First-principles data

hydrogen-passivated Si(100)-2×1 surface with one hydrogen atom on each dimer atom, etch step (*Si)2(*SiH)SiBr + Br2(g) → (*Si)(*SiH)SiBr2 + *SiBr (Br2 breaking the Si-Si back bond), cell area 1.18 nm² / r²SCAN+rVV10 / shorter of the two new Si-Br bond lengths in the product 2.25 Å / product Si-Br bond length, longer of two newly formed bonds 2.33 Å